formula	space group	case	theory	remark	result
beta-silicon nitride	-	complex of an interstitial H atom and a missing Si atom (H_i–v_Si), net spin 1 μB at charge 0 and 0 μB at charge -1	DD-r2SCAN	-	generalized coordinate change ΔQ, charge states 0/-1 1.03 amu^½ Å; largest atomic displacement between the 0 and -1 charge states 0.11 Å
GaN (gallium nitride)	-	interstitial Fe atom (Fe_i), net spin 5 μB at charge +3 and 4 μB at charge +2	DD-r2SCAN	-	generalized coordinate change ΔQ, charge states +3/+2 1.80 amu^½ Å; largest atomic displacement between the +3 and +2 charge states 0.16 Å
monoclinic hafnium oxide	P2_1/c, no. 14	complex of Lu on the Hf site and Lu on the Hf site (Lu_Hf–Lu_Hf), net spin 1 μB at charge -1 and 0 μB at charge -2, in a metastable form at charge -2	DFT-r2SCAN	one charge is never the lowest (negative U); the pair isn't bound at some charges	generalized coordinate change ΔQ, charge states -1/-2 1.78 amu^½ Å; largest atomic displacement between the -1 and -2 charge states 0.09 Å
4H-SiC	P63mc	Si on C's site next to interstitial O, on the hexagonal site of C, net spin 0 μB at charge +2 and 1 μB at charge +1, in a metastable form at charge +1	DD-r2SCAN	one charge is never the lowest (negative U)	generalized coordinate change ΔQ, charge states +2/+1 4.15 amu^½ Å; largest atomic displacement between the +2 and +1 charge states 0.55 Å